Ni in place of Si at the MoSi$_{2}$(110) (tetragonal) / TiN(111) (Ti-terminated) coincidence interface, most open Si site, solute density 1/0.71 nm⁻², coincidence cell 4:9, twist 0.1°, ε(TiN) = 0.9%, 0.6% / r2SCAN (remark: not checked against measurements; an idealized interface, with no sites tried inside the TiN) / energy of the segregated solute minus that of the solute on a substitutional site in bulk MoSi$_{2}$: -0.45 eV